Simulation summary

Within DFT (r2SCAN), a GeSi2O6(001) slab (No. 5) is found to have an ionization potential (IP) of 8.84 eV.